1. PbHfF8 (space group P4/mmm): r²SCAN+rVV10 ρ_calc 6.64 g/cm^3, ΔE vs. competing phases 103 meV atom⁻¹, crystal binding energy relative to isolated atoms 4.70 eV per atom
2. tetragonal GaIrLa (space group P4/nmm): DFT-r2SCAN net magnetic moment μ 0.00 μB per atom
3. orthorhombic AlLi₃Se₃ (space group P222₁): DFT-HSE06 calculated band gap 3.79 eV
4. BeInF3 (space group Pnma), (001) surface: r²SCAN+rVV10 E_vac − E_VBM 5.99 eV